Simulation summary

carbon (C) in Fd-3m, No. 227, S-S pair (S_C–S_C), charge +1, spin 1/2, about C2h symmetry, nucleus: C with 4 C at 1.54 to 1.58 Å, 2.62 Å from the atom with the most spin, mean of 4 alike
functional: DD-PBE0 on HSE06 geometries
isotropic HFCC for ¹³C: 8.51 MHz
¹³C anisotropic hyperfine parameter b (A∥ = a + 2b): 0.53 MHz
net unpaired spin inside the atomic Voronoi polyhedron: 0.002 electrons

3C-silicon carbide, substitutional Mg on the Si site, 3C polytype, charge -1, spin 1/2, about C3v symmetry, nucleus: C with 3 Si at 1.82 to 1.83 Å and 1 Mg at 2.06 Å, 3.44 Å from the atom with the most spin, mean of 3 alike
functional: DFT-HSE06
isotropic HFCC for ¹³C: 4.99 MHz
¹³C anisotropic hyperfine parameter b (A∥ = a + 2b): 4.14 MHz
net unpaired spin inside the atomic Voronoi polyhedron: 0.037 electrons
s-orbital spin population in the atom's PAW sphere: 0.001 electrons
p contribution to the site's PAW-sphere spin magnetisation: 0.022 electrons